{"compound": "aluminum niobate", "space_group": "F-43m", "system": "neutral aluminum-on-niobium antisite, 24-atom cell, μi = μi(pure element)", "method": "GGA-PBEsol", "formation energy [eV]": 5.2}
{"compound": "Sn7Ge2Si7", "space_group": "P2", "system": "neutral tin-on-germanium antisite, 32-atom cell, μi = μi(pure element)", "method": "GGA-PBEsol", "formation energy [eV]": 0.1}
{"compound": "In3GaTe3S", "space_group": "Cm", "system": "neutral sulfur-on-indium antisite (4-fold site), 32-atom cell, μi = μi(pure element)", "method": "GGA-PBEsol", "formation energy [eV]": 1.9}
{"compound": "lanthanum scandium bismuth oxide LaSc2BiO6", "space_group": "Pmm2", "system": "neutral scandium vacancy, 30-atom cell, μi = μi(pure element)", "method": "HSE", "formation energy [eV]": 12.7}
{"compound": "cesium sodium platinum arsenide CsNaPtAs2", "space_group": "C2/c", "system": "neutral sodium vacancy, 30-atom cell, μi = μi(pure element)", "method": "SOGGA11", "remark": "doubtful: it includes the strain energy of another functional's geometry", "formation energy [eV]": 1.0}
{"compound": "Au2CuSn4 intermetallic", "space_group": "C2/m", "system": "neutral native tin interstitial, 28-atom cell, μi = μi(pure element)", "method": "r2SCAN+SOC", "remark": "doubtful: it includes the strain energy of another functional's geometry", "formation energy [eV]": 1.8}
{"compound": "Mg5Pt2", "space_group": "P-1", "system": "neutral Mg vacancy (next to 4 Mg and 4 Pt), 28-atom cell, Pt-rich", "method": "r²SCAN", "formation energy [eV]": 0.9}
{"compound": "aluminum manganese tungsten oxide Al2MnWO8", "space_group": "Cmmm", "system": "neutral aluminum-on-tungsten antisite, 48-atom cell, μi = μi(pure element)", "method": "r2SCAN+rVV10", "formation energy [eV]": 3.2}
{"compound": "LiTlSSe", "space_group": "I212121", "system": "neutral sulfur-on-selenium antisite, 32-atom cell, μi = μi(pure element)", "method": "HSE", "formation energy [eV]": 0.0}
{"compound": "Ge5Si", "space_group": "R32", "system": "neutral Li interstitial, 48-atom cell, Ge-rich", "method": "GGA-PBEsol", "formation energy [eV]": 0.0}
{"compound": "nickel indium nitride Ni6In2N", "space_group": "P4/mmm", "system": "neutral nickel vacancy (13-fold site), 36-atom cell, μi = μi(pure element)", "method": "r2SCAN+rVV10", "formation energy [eV]": 0.7}
{"compound": "ZrVRh6 intermetallic", "space_group": "P4/mmm", "system": "neutral zirconium vacancy, 32-atom cell, μi = μi(pure element)", "method": "mBEEF", "remark": "doubtful: it includes the strain energy of another functional's geometry", "formation energy [eV]": 5.7}
{"compound": "calcium zinc gallium silicide Ca2Zn3Ga4Si", "space_group": "P-4m2", "system": "neutral zinc vacancy (5-fold site), 30-atom cell, μi = μi(pure element)", "method": "GAM", "remark": "doubtful: it includes the strain energy of another functional's geometry", "formation energy [eV]": 0.1}
{"compound": "potassium sodium mercury telluride KNaHgTe2", "space_group": "I-4m2", "system": "neutral mercury-on-tellurium antisite, 25-atom cell, μi = μi(pure element)", "method": "r²SCAN", "formation energy [eV]": 1.3}
{"compound": "calcium zinc oxide Ca3ZnO4", "space_group": "Pmn21", "system": "neutral zinc-on-calcium antisite (site 1 of 2), 32-atom cell, μi = μi(pure element)", "method": "AM05", "remark": "doubtful: it includes the strain energy of another functional's geometry", "formation energy [eV]": 3.3}
{"compound": "CrTiCN", "space_group": "P-1", "system": "neutral carbon-on-nitrogen antisite, 32-atom cell, μi = μi(pure element)", "method": "r2SCAN-L", "remark": "doubtful: it includes the strain energy of another functional's geometry", "formation energy [eV]": 2.5}
{"compound": "BPSe4", "space_group": "I-4", "system": "neutral P interstitial, 30-atom cell, from the pure elements", "method": "GGA-PBEsol", "formation energy [eV]": 1.7}
{"compound": "CaMgIn", "space_group": "I4/mmm", "system": "neutral O interstitial, 30-atom cell, from the pure elements", "method": "LDA", "remark": "doubtful: it includes the strain energy of another functional's geometry", "formation energy [eV]": -4.5}
{"compound": "lanthanum iron ruthenium germanide LaFeRuGe2", "space_group": "I-4m2", "system": "neutral germanium vacancy, 25-atom cell, μi = μi(pure element)", "method": "GGA-PBEsol", "remark": "doubtful: the cells may be in different spin or electronic states, so their differences needn't come from the stated change", "formation energy [eV]": 2.9}
{"compound": "ScZnIn2 intermetallic", "space_group": "Cmcm", "system": "neutral interstitial hydrogen atom, 32-atom cell, μi = μi(pure element)", "method": "HSE", "remark": "doubtful: it includes the strain energy of another functional's geometry", "formation energy [eV]": 0.5}
{"compound": "Sr2CaAg2Al7", "space_group": "C2/m", "system": "neutral Sr vacancy, 36-atom cell, from the pure elements", "method": "SevenNet-0 (machine-learned potential)", "formation energy [eV]": 1.2}
{"compound": "Nb2Mo3 intermetallic", "space_group": "P4/mmm", "system": "neutral molybdenum vacancy (site 4 of 4), 40-atom supercell, Mo-rich conditions", "method": "GGA-PBEsol", "formation energy [eV]": 3.2}
{"compound": "Ca5Ir2Bi intermetallic", "space_group": "Fmmm", "system": "neutral iridium vacancy, 32-atom cell, μi = μi(pure element)", "method": "MACE-MPA-0 (machine-learned potential)", "formation energy [eV]": 0.9}
{"compound": "Ga2Al4N5P", "space_group": "P3m1", "system": "neutral native nitrogen interstitial, 36-atom cell, μi = μi(pure element)", "method": "HSE", "remark": "doubtful: it includes the strain energy of another functional's geometry", "formation energy [eV]": -0.4}
{"compound": "vanadium cobalt silicide VCoSi", "space_group": "R-3m", "system": "neutral native vanadium interstitial, 24-atom cell, μi = μi(pure element)", "method": "HSE", "remark": "doubtful: it includes the strain energy of another functional's geometry", "formation energy [eV]": -0.9}
{"compound": "monoclinic tungsten diphosphide", "system": "neutral native tungsten interstitial, 36-atom supercell, P-rich conditions", "method": "GGA-PBEsol", "formation energy [eV]": 5.5}
{"compound": "MgCd2S2Te", "space_group": "P3m1", "system": "neutral tellurium vacancy, 24-atom cell, μi = μi(pure element)", "method": "SevenNet-l3i5 (machine-learned potential)", "formation energy [eV]": 1.7}
{"compound": "Hf3Pd4Bi2Sb2", "space_group": "Fmm2", "system": "neutral Hf interstitial, 33-atom cell, from the pure elements", "method": "TM", "remark": "doubtful: it includes the strain energy of another functional's geometry", "formation energy [eV]": 0.2}
{"compound": "rhodium platinum telluride Rh3PtTe8", "space_group": "C2/m", "system": "neutral rhodium-on-tellurium antisite (site 1 of 3), 36-atom cell, μi = μi(pure element)", "method": "HSE", "remark": "doubtful: it includes the strain energy of another functional's geometry", "formation energy [eV]": 2.6}
{"compound": "yttrium zirconium oxide Y2ZrO5", "space_group": "C2/c", "system": "neutral oxygen vacancy (site 3 of 3), 32-atom cell, μi = μi(pure element)", "method": "AM05", "remark": "doubtful: it includes the strain energy of another functional's geometry", "formation energy [eV]": 6.8}
{"compound": "Ru3Pt2 intermetallic", "space_group": "I4/mmm", "system": "neutral platinum vacancy, 25-atom supercell, Pt-rich conditions", "method": "GGA-PBEsol", "formation energy [eV]": 2.5}
{"compound": "lanthanum tin germanide La6SnGe", "space_group": "P4/mmm", "system": "neutral lanthanum vacancy (next to 8 La and 4 Sn), 32-atom cell, μi = μi(pure element)", "method": "mBEEF", "remark": "doubtful: it includes the strain energy of another functional's geometry", "formation energy [eV]": 1.3}